formula & space group & system & method & density of states within about 0.4 eV of the Fermi energy [states/eV per atom] \\
\hline
orthorhombic Sc$_{3}$CAs & Cmcm & neutral carbon vacancy defect (VC), 30-atom supercell & rMS-RPBEl & 0.720 \\